## ZrPd5Ga2 in I4/mmm, no. 139, H_i
DFT (r2SCAN) results
H–host binding energy for a single guest atom: -0.36 eV
ΔV on adding one H atom: 3.3 Å^3
net spin moment change of the simulation cell after inserting one hydrogen atom: 0.00 Bohr magnetons

## ZrAl4 in Imma, no. 74, H_i
DFT (r2SCAN) results
H–host binding energy for a single guest atom: -0.65 eV
ΔV on adding one H atom: 3.4 Å^3
net spin moment change of the simulation cell after inserting one hydrogen atom: 0.00 Bohr magnetons

## Ra4Sr2Al9 in R-3m, no. 166, H_i
DFT (r2SCAN) results
H–host binding energy for a single guest atom: 0.59 eV
ΔV on adding one H atom: -5.1 Å^3
net spin moment change of the simulation cell after inserting one hydrogen atom: 0.00 Bohr magnetons

## DyCo3B2 in P6/mmm, no. 191, H_i
DFT (r2SCAN) results
remark: 4f moments left out
H–host binding energy for a single guest atom: -0.20 eV
ΔV on adding one H atom: 3.3 Å^3
net spin moment change of the simulation cell after inserting one hydrogen atom: 0.07 Bohr magnetons

## TbNi2Si2 in I4/mmm, interstitial H
DFT (r2SCAN) results
remark: 4f moments left out
H–host binding energy for a single guest atom: -0.29 eV
ΔV on adding one H atom: 2.2 Å^3
net spin moment change of the simulation cell after inserting one hydrogen atom: 0.00 Bohr magnetons

## Lu2Pt in Pnma, no. 62, H_i
DFT (r2SCAN) results
H–host binding energy for a single guest atom: 0.48 eV
ΔV on adding one H atom: 0.9 Å^3
net spin moment change of the simulation cell after inserting one hydrogen atom: 0.00 Bohr magnetons

## HoPdCu4 in Cmmm, no. 65, H_i
DFT (r2SCAN) results
remark: 4f moments left out
H–host binding energy for a single guest atom: -0.03 eV
ΔV on adding one H atom: 2.4 Å^3
net spin moment change of the simulation cell after inserting one hydrogen atom: 0.00 Bohr magnetons

## ErCu2Ga2 in I4/mmm, no. 139, H_i
DFT (r2SCAN) results
remark: 4f moments left out
H–host binding energy for a single guest atom: -0.09 eV
ΔV on adding one H atom: 2.0 Å^3
net spin moment change of the simulation cell after inserting one hydrogen atom: 0.00 Bohr magnetons

## Sr2Pd6Tl in C2/m, no. 12, H_i
DFT (r2SCAN) results
H–host binding energy for a single guest atom: 0.62 eV
ΔV on adding one H atom: 3.7 Å^3
net spin moment change of the simulation cell after inserting one hydrogen atom: 0.00 Bohr magnetons

## TaW2B4 in Immm, interstitial H
DFT (r2SCAN) results
H–host binding energy for a single guest atom: -1.74 eV
ΔV on adding one H atom: 2.9 Å^3
net spin moment change of the simulation cell after inserting one hydrogen atom: 0.00 Bohr magnetons

## LaNi3 in R-3m, no. 166, H_i
DFT (r2SCAN) results
H–host binding energy for a single guest atom: 0.36 eV
ΔV on adding one H atom: 3.6 Å^3
net spin moment change of the simulation cell after inserting one hydrogen atom: -0.89 Bohr magnetons

## Hf3PtGa5 in P-62m, no. 189, H_i
DFT (r2SCAN) results
H–host binding energy for a single guest atom: -0.65 eV
ΔV on adding one H atom: 3.0 Å^3
net spin moment change of the simulation cell after inserting one hydrogen atom: 0.00 Bohr magnetons

## YNiIn in P-62m, no. 189, H_i
DFT (r2SCAN) results
H–host binding energy for a single guest atom: 0.84 eV
ΔV on adding one H atom: 2.0 Å^3
net spin moment change of the simulation cell after inserting one hydrogen atom: 0.00 Bohr magnetons

## LaCuAl3 in I4mm, no. 107, H_i
DFT (r2SCAN) results
H–host binding energy for a single guest atom: -0.11 eV
ΔV on adding one H atom: 1.8 Å^3
net spin moment change of the simulation cell after inserting one hydrogen atom: 0.00 Bohr magnetons

## ZrPd in P4/nmm, interstitial H
DFT (r2SCAN) results
H–host binding energy for a single guest atom: 1.03 eV
ΔV on adding one H atom: 2.2 Å^3
net spin moment change of the simulation cell after inserting one hydrogen atom: 0.00 Bohr magnetons

## ScNiB4 in Cmmm, no. 65, H_i
DFT (PBE) results
H–host binding energy for a single guest atom: -1.04 eV
ΔV on adding one H atom: 2.3 Å^3
net spin moment change of the simulation cell after inserting one hydrogen atom: 0.00 Bohr magnetons

## ScCu2GeSi in P4/mmm, no. 123, H_i
DFT (r2SCAN) results
H–host binding energy for a single guest atom: -0.96 eV
ΔV on adding one H atom: 2.5 Å^3
net spin moment change of the simulation cell after inserting one hydrogen atom: 0.00 Bohr magnetons

## Tb5Ni2Bi in I4/mcm, no. 140, H_i
DFT (r2SCAN) results
remark: 4f moments left out
H–host binding energy for a single guest atom: 1.12 eV
ΔV on adding one H atom: 1.8 Å^3
net spin moment change of the simulation cell after inserting one hydrogen atom: 0.00 Bohr magnetons

## HfIrGe in Pnma, no. 62, H_i
DFT (r2SCAN) results
H–host binding energy for a single guest atom: -0.28 eV
ΔV on adding one H atom: 1.8 Å^3
net spin moment change of the simulation cell after inserting one hydrogen atom: 0.00 Bohr magnetons

## Pr3Pt2 in R-3, interstitial H
DFT (r2SCAN) results
remark: 4f moments left out
H–host binding energy for a single guest atom: 0.94 eV
ΔV on adding one H atom: -2.6 Å^3
net spin moment change of the simulation cell after inserting one hydrogen atom: 0.00 Bohr magnetons

## TbPtP in P-6m2, interstitial H
DFT (r2SCAN) results
remark: 4f moments left out
H–host binding energy for a single guest atom: 0.08 eV
ΔV on adding one H atom: 2.5 Å^3
net spin moment change of the simulation cell after inserting one hydrogen atom: 0.00 Bohr magnetons

## terbium trialuminide in R-3m, no. 166, H_i
DFT (r2SCAN) results
remark: 4f moments left out
H–host binding energy for a single guest atom: -0.26 eV
ΔV on adding one H atom: 3.7 Å^3
net spin moment change of the simulation cell after inserting one hydrogen atom: 0.00 Bohr magnetons

## Dy5Pd2Bi in I4/mcm, no. 140, H_i
DFT (r2SCAN) results
remark: 4f moments left out
H–host binding energy for a single guest atom: 1.10 eV
ΔV on adding one H atom: 1.2 Å^3
net spin moment change of the simulation cell after inserting one hydrogen atom: 0.00 Bohr magnetons

## SmPdCu4 in R3m, no. 160, H_i
BEEF-vdW results
remark: 4f moments left out
H–host binding energy for a single guest atom: -0.17 eV
ΔV on adding one H atom: 2.6 Å^3
net spin moment change of the simulation cell after inserting one hydrogen atom: 0.00 Bohr magnetons

## TbTh2Al6 in P6/mmm, no. 191, H_i
DFT (r2SCAN) results
remark: 4f moments left out
H–host binding energy for a single guest atom: 0.17 eV
ΔV on adding one H atom: -1.0 Å^3
net spin moment change of the simulation cell after inserting one hydrogen atom: 0.00 Bohr magnetons

## aluminum orthoborate in C2/c, no. 15, H_i
DFT (r2SCAN) results
H–host binding energy for a single guest atom: -4.21 eV
ΔV on adding one H atom: 7.7 Å^3
net spin moment change of the simulation cell after inserting one hydrogen atom: 1 Bohr magnetons

## BaLaAl4 in P6/mmm, no. 191, H_i
DFT (r2SCAN) results
H–host binding energy for a single guest atom: 0.63 eV
ΔV on adding one H atom: -2.6 Å^3
net spin moment change of the simulation cell after inserting one hydrogen atom: 0.00 Bohr magnetons

## RhPd8B in P-31m, no. 162, H_i
DFT (r2SCAN) results
H–host binding energy for a single guest atom: 0.12 eV
ΔV on adding one H atom: 3.4 Å^3
net spin moment change of the simulation cell after inserting one hydrogen atom: -0.92 Bohr magnetons

## ThRe2SiC in Cmcm, no. 63, H_i
DFT (r2SCAN) results
H–host binding energy for a single guest atom: -0.55 eV
ΔV on adding one H atom: 2.8 Å^3
net spin moment change of the simulation cell after inserting one hydrogen atom: 0.00 Bohr magnetons

## Ni5Sb2 in C2/m, interstitial H
DFT (r2SCAN) results
H–host binding energy for a single guest atom: -0.39 eV
ΔV on adding one H atom: 3.1 Å^3
net spin moment change of the simulation cell after inserting one hydrogen atom: 0.00 Bohr magnetons

## SmIr3B2 in P6/mmm, no. 191, H_i
DFT (r2SCAN) results
remark: 4f moments left out
H–host binding energy for a single guest atom: -0.62 eV
ΔV on adding one H atom: 3.4 Å^3
net spin moment change of the simulation cell after inserting one hydrogen atom: 0.00 Bohr magnetons

## ZrPd2 in I4/mmm, no. 139, H_i
DFT (r2SCAN) results
H–host binding energy for a single guest atom: 0.07 eV
ΔV on adding one H atom: 2.4 Å^3
net spin moment change of the simulation cell after inserting one hydrogen atom: 0.00 Bohr magnetons